Crystal & Symmetry & Case & Method & Remark & Result \\
\hline
orthorhombic ordered CsAuI$_{1.5}$Cl$_{1.5}$ & Fmm2, orthorhombic & [001] axis strained uniaxially by +1.2% & DFT (PBE) & - & first-shell Au bond distance (max.) 2.715 angstrom; mean lateral strain ε$_{lat}$ -0.226 % \\
monoclinic AuIn$_{4}$ & C2/m, monoclinic & [010] axis strained uniaxially by +0.8% & DFT (PBEsol) & - & first-shell Au bond distance (max.) 2.804 angstrom; mean lateral strain ε$_{lat}$ -0.261 % \\
orthorhombic Au$_{2}$O$_{3}$ & Fdd2, orthorhombic & [001] axis strained uniaxially by +1.6% & DFT (PBEsol) & - & first-shell Au bond distance (max.) 2.063 angstrom; mean lateral strain ε$_{lat}$ -0.425 % \\
monoclinic Au$_{2}$CuSn$_{3}$ & C2/m, monoclinic & -2.4% isotropic strain within the (100) plane & DFT (r2SCAN) & - & first-shell Au bond distance (max.) 2.899 angstrom; perpendicular strain ε$_{⊥}$ along the (100) normal 2.583 % \\
orthorhombic Au$_{3}$Ag$_{3}$Sn$_{2}$ & Amm2, orthorhombic & -3.6% isotropic strain within the (001) plane & DFT (PBE) & - & first-shell Au bond distance (max.) 3.209 angstrom; perpendicular strain ε$_{⊥}$ along the (001) normal 5.950 % \\
monoclinic Sc$_{2}$Nb$_{2}$AuCu & Cm, monoclinic & +1.5% isotropic strain within the (001) plane & DFT (PBEsol) & - & first-shell Au bond distance (max.) 3.290 angstrom \\
RhPt2Pd2Au3 & P2/m & -1% biaxial strain in the (001) plane & DFT (PBE) & - & first-shell Au bond distance (max.) 2.931 angstrom; perpendicular strain ε$_{⊥}$ along the (001) normal 1.052 % \\
trigonal AuCuSn$_{2}$ & P-3m1, trigonal & +3% isotropic strain within the (0001) plane & DFT (PBEsol) & doubtful & first-shell Au bond distance (max.) 2.877 angstrom \\
AgAu2 & Immm & -3% biaxial strain in the (001) plane & DFT (PBEsol) & - & first-shell Au bond distance (max.) 3.023 angstrom; perpendicular strain ε$_{⊥}$ along the (001) normal 4.525 % \\
orthorhombic Pd$_{5}$AuSn$_{2}$ & Amm2, orthorhombic & at p = 12 GPa & DFT (PBEsol) & - & first-shell Au bond distance (max.) 2.865 angstrom; relative volume change -5.730 % \\
Mn3CuAu2Sn2 & Amm2 & -1% uniaxial strain along [100] & DFT (PBE) & - & first-shell Au bond distance (max.) 3.135 angstrom; mean lateral strain ε$_{lat}$ 0.336 % \\
AuSn8Sb & C222 & +2.25% biaxial strain in the (001) plane & DFT (r2SCAN) & - & first-shell Au bond distance (max.) 2.968 angstrom; perpendicular strain ε$_{⊥}$ along the (001) normal -2.233 % \\